DFT results

monoclinic Hf₆C₂N₅ [C2/m, monoclinic]
functional: r2SCAN, quasi-harmonic to first order
mean linear thermal expansion coefficient at room temperature from r2SCAN: 6.3 10⁻⁶/K
mean linear CTE (300–1000 K, r2SCAN): 7.4 10⁻⁶/K
r2SCAN Grüneisen parameter γ at room temperature: 1.61
thermal pressure coefficient αK_T at room temperature calculated with r²SCAN: 4.42 MPa/K

triclinic Fe₉Si₁₂B₃O₄₀NH₈ [P1, triclinic]
functional: r2SCAN+U+rVV10
E_form: -2.28 eV atom⁻¹

orthorhombic Y₂CoOs₃Si₄ [C222, orthorhombic]
functional: r2SCAN
E_form: -0.78 eV atom⁻¹

monoclinic RbAlTiO₄ [P2₁/m, monoclinic]
functional: an optimally tuned hybrid with spin-orbit coupling
calculated Eg: 6.22 eV

AgGaO2 [P-4m2], neutral Ga vacancy
functional: r2SCAN
net magnetic moment of the vacancy supercell relative to the pristine supercell: 3 μ_B

Zr5TlB8Bi [P3m1]
functional: r2SCAN+rVV10
particle elongation (Gibbs–Wulff construction): 1
relative area of the most exposed facet family in the Wulff construction: 84 %
Wulff-averaged surface energy: 0.59 J/m^2

rhombohedral AcOF [R3̄m, rhombohedral]
functional: r2SCAN
bulk modulus B: 107 GPa

TaRh3Pt4 [P4/mmm], no spin
functional: r2SCAN
average volume per atom: 14.9 Å³ per atom

rhombohedral Ag₂SiTeO₆ [R3, rhombohedral]
functional: HSE06
calculated Eg: 2.47 eV

monoclinic Ba₄CuNiTi₂O₁₂ [Cm, monoclinic], compare: mixture
functional: PBEsol
volume V from the PBE functional revised for solids (PBEsol): 12.82 Å³ per atom
energy of formation ΔEf (GGA-PBEsol): -2.399 eV atom⁻¹
largest magnetic moment on any atom in GGA-PBEsol: 0.36 μ_B

cubic RhAgHgSn [F4̄3m, cubic]
functional: r2SCAN+rVV10
shear modulus G: 17 GPa
Young's modulus of elasticity: 48 GPa

orthorhombic Be₃Po₂Te [Cmc2₁, orthorhombic]
functional: HSE06
average volume per atom: 24.0 Å³ per atom

trigonal In₁₁Ga₁₂Ge₂P₂₃ [P3m1, trigonal]
functional: HSE06
calculated Eg: 0.14 eV

Tl4CaU3O12 [Im-3m]
functional: r2SCAN
theoretical density: 8.99 g/cm3
E_coh: 5.67 eV atom⁻¹

tetragonal CuAu₄Be [P4/mmm, tetragonal]
functional: r2SCAN
E_form: -0.08 eV atom⁻¹

tetragonal LiFeVO₄ [P4₃22, tetragonal]
functional: r2SCAN+U
E_form: -2.17 eV atom⁻¹

tetragonal TlCuZn₁₄S₁₆(112) surface [I4̄2m, tetragonal]
functional: r2SCAN
remark: may be polar
surface energy σ: 0.69 J/m^2

Ag3VS4 [I-42m]
functional: r2SCANh
calculated Eg: 1.04 eV

tetragonal Ir₈Zn₇B₂ [I4/mmm, tetragonal]
functional: r2SCAN
total magnetic moment per atom: 0.00 μ_B/atom

hexagonal CsScO₂ [P6₃/mmc, hexagonal]
functional: r2SCAN+rVV10
total magnetic moment per atom: 0.00 μ_B/atom

monoclinic K₄CuCl₅ [C2/m, monoclinic]
functional: r2SCANh
E_form: -1.91 eV atom⁻¹

tetragonal Zr₂Sb [I4/mmm, tetragonal]
functional: r2SCAN
theoretical density: 7.42 g/cm3
E_compound − E_competing phases: -26 meV/atom
E_coh: 5.39 eV atom⁻¹
electronic DOS g(EF): 0.64 per eV per atom

Sn7Ge9O24 [R3]
functional: DD-r2SCANH with spin-orbit coupling
calculated Eg: 4.31 eV

CsSc3ReRuSn [I4/mmm]
functional: r2SCAN
theoretical density: 6.17 g/cm3
E_coh: 4.54 eV atom⁻¹
electronic DOS g(EF): 0.144 per eV per atom

orthorhombic Ce₇Y₂Pt₂Pa₂O₂₄ [Immm, orthorhombic]
functional: r2SCAN
shear modulus G: 76 GPa
Young's modulus of elasticity: 202 GPa

rhombohedral Al₈C₃N₄ [R3m, rhombohedral]
functional: r2SCAN
shear modulus G: 127 GPa
Young's modulus of elasticity: 310 GPa

Pt35SnS36 [Pmm2]
functional: HSEsol
E_form: -0.63 eV atom⁻¹

trigonal ZnMnTeO₆ [P312, trigonal]
functional: r2SCAN+U
calculated minimum direct energy gap: 2.67 eV

orthorhombic LaNb₃O₉(100) surface [Pna2₁, orthorhombic]
functional: PBEsol
surface energy σ: 0.88 J/m^2

monoclinic IrOsSbTeSeS [P2₁, monoclinic]
functional: r2SCAN+rVV10
bulk modulus B: 157 GPa

WPt2 [Immm], (031) surface
functional: PBEsol
vacuum work function: 5.34 eV

Ca6VMo5O24 [P-1]
functional: r2SCAN+U
calculated Eg: 3.16 eV